| formula | case | theory | remark | surface density of contacts between the film's O and the electrode's W [per nm²] | smallest interatomic separation between film-side O and electrode-side W [Å] | average O(film)–W(electrode) bond length [Å] | surface density of contacts between the film's Zr and the electrode's W [per nm²] | smallest interatomic separation between film-side Zr and electrode-side W [Å] | average Zr(film)–W(electrode) bond length [Å] |
|---|---|---|---|---|---|---|---|---|---|
| a shorted capacitor of polar (Pca21) Hf0.5Zr0.5O2 (001) between W(110) electrodes | 8 cation planes thick, ordered alloy, bcc W strained to fit the film, abrupt single-domain model, polarization counted from cubic fluorite, with 1/2 O added for each outermost cation at its top interface, polarized toward the top interface, at the interface that the polarization points toward | r2SCAN+rVV10 | not checked against measurements | 20.2 | 2.07 | 2.18 | 15.1 | 2.89 | 3.35 |